Computed values

Compound, Symmetry, Case, Functional, Remark, Result
amorphous In-Ga-O with In:Ga = 1:1, -, "O atom (neighbours Ga at 1.91 Å (which has 5 O), In at 2.04 Å (5 O), In at 2.13 Å (6 O)), pristine, quenched model 6, 1 eV broadening, energies calibrated against the measured ZnO peak", r2SCAN with a full core hole, such values missed their lab check; a learned potential made the glass, O K-edge XANES onset energy at σ = 0.25 Mb 531.39 eV; O K-edge absorption centroid position in the 528–548 eV window 538.49 eV; location of the 1st of 3 maxima in the O K-edge absorption cross-section 533.3 eV; O K-edge absorption peak energy (2nd of 3 peaks) 538.7 eV; position of the 3rd of 3 oxygen K-edge X-ray absorption peaks 543.9 eV
fluorine-terminated bixbyite-type Y2O3(111) with a F surface density of 3.1 nm⁻², -, "reaction Y* + PMe3(g) → Y(PMe3)* at a top Y atom (originally bonded to 3 O and 3 F), 1.94 nm² surface cell", r2SCAN+rVV10, not checked against measurements; a state may be metastable, ΔE_uptake of the ligand -0.74 eV
amorphous InGaZnO4 slab bearing 6.9 OH per square nanometer of surface, -, "band of the C-C stretch of CH3 bonded to C (mixed with the rock of CH3 bonded to C; antisymmetric N-C stretch of CH2 bonded to C and N; the higher in wavenumber of 2 such; one mode per cell) at the reacting site before the step O-H* + O-SiH2(NEt2)* → (O)2SiH2* + HNEt2 (earlier: SiH2(NEt2)2 binds at O-H and loses NEt2 as HNEt2), cell area 1.2 nm²", DFT-PBEsol, "one small patch, and a learned potential made the glass", mean internuclear distance r of the bonds taking part in the stretch 1.519 Å
a free-standing (001) film of 6 cation layers cut from monoclinic (P21/c) Hf0.5Zr0.5O2, -, "Hf and Zr in alternate planes, 2×1 cell, bare, doped with 2 N for O and 1 O vacancy per 53 Å² cell, dopants in the middle layers", LDA on r2SCAN+rVV10 geometries, not checked against measurements; the doped film is only metastable; its sign can depend on which middle layer the dopants took, "doping-induced shift in the vacuum-level offset (high-E_vac side minus low-E_vac side, as assigned before doping) 0.27 eV"
"Pca2₁ Hf0.5Zr0.5O2 with 6.25% Ca on cation sites, compensated by vacancies on 3.12% of O sites", -, "(111) film, -2% biaxial strain, Hf15Zr15Ca2O62 SQS cell, homogeneous polarization switching with polar and spacer layers interchanged", r2SCAN+rVV10, -, V‡ per cation site 33.31 Å^3; calculated band gap (at the transition state) 4.05 eV
GaAs (gallium arsenide), -, "Ta interstitial (Ta_i), charge +2, spin 3/2, about Td symmetry, nucleus: As with 4 Ga at 2.48 to 2.54 Å and 1 Ta at 2.84 Å, 2.84 Å from the atom with the most spin, mean of 6 alike", r2SCAN on HSE06 geometries, the isotropic part lacks core polarization; in a test radical the isotropic part was over 25% off the all-electron value, A_iso(⁷⁵As) 6.79 MHz; axial hyperfine interaction parameter b for ⁷⁵As (where A∥ = a + 2b) 12.6 MHz
4-cation-layer rutile (P42/mnm) SnO2(110) slab in vacuum, -, "2×1 supercell, on each face 1 × (3 O → 2 N) per 43 Å²", r2SCAN+rVV10, not checked against measurements, average nearest-neighbour bond length in cation plane 1 counted inwards from the surface (mean of upper and lower faces) 2.062 Å; average nearest-neighbour bond length in cation plane 2 counted inwards from the surface (mean of upper and lower faces) 2.062 Å
amorphous In-Ga-Zn oxide (In:Ga:Zn = 3:2:1), -, "O atom (bonded to 2 Ga and 1 Zn at 1.81 to 2.02 Å), defect-free, quenched sample 4", r2SCAN with semicore states, such values missed their lab check; a learned potential made the glass, nuclear quadrupole coupling constant C_Q of ¹⁷O 5.42 MHz
alpha-quartz silica, "P3221, no. 154", "Ge atom occupying a Si lattice site next to the Cu interstitial (Ge_Si–Cu_i), charge 0, spin 1/2, about C1 symmetry, nucleus: O with 2 Si at 1.65 to 1.66 Å and 1 Cu at 1.98 Å, 1.98 Å from the atom with the most spin", r2SCAN on HSE06 geometries, this charge is never the stable one; in a test radical the isotropic part was over 25% off the all-electron value, a_iso(¹⁷O) -23.3 MHz; anisotropic part b of the ¹⁷O hyperfine interaction (A∥ = a_iso + 2b) -3.31 MHz
GaP (gallium phosphide), -, "Sc atom occupying a Ga lattice site (Sc_Ga), charge 0, atom: Ga with 4 P at 2.36 Å, 5.4 Å from the defect", r2SCAN ΔSCF, "such values missed their lab check, which had only other elements; one k-point can split like atoms by about 0.3 eV", "Ga 2p core-level shift relative to the perfect crystal 0.01 eV; Ga 2p BE shift due to initial-state effects, relative to the perfect lattice 0.01 eV; ΔE_B(Ga 2p) due to final-state effects (vs. the pristine host) 0.00 eV"
Ti2CN, "I41/amd, no. 141", "Mn diffusion by exchange with a vacancy, atomically ordered alloy, impurity substituting for titanium and paired with a vacant titanium site", DFT (r2SCAN), -, q_Bader(Mn) at the transition state 1.17 e; magnetic moment of Mn at the transition state 2.68 μ_B; defect relaxation volume in the saddle-point configuration 3.9 Å^3; shortest Mn–N separation in the transition-state geometry 1.98 Å; shortest Mn–C separation in the transition-state geometry 2.02 Å; shortest Mn–Ti separation in the transition-state geometry 2.47 Å
Ge(100)-(2×1):H with one H per dimer atom, -, "etch step (*Ge)2(*GeH)GeBr + H2O(g) → (*Ge)2GeBr(OH) + *GeH2 (H2O breaking the Ge-Ge dimer bond), 1.28 nm² surface cell", rev-vdW-DF2//r2SCAN+rVV10, r2SCAN+rVV10 missed its lab check on barriers, "forward barrier from the adsorbed state 1.22 eV; barrier height relative to the separated reactants 0.94 eV; reverse activation energy 0.89 eV; E_a,overall (largest value of later-state energy minus earlier-state energy) 1.22 eV"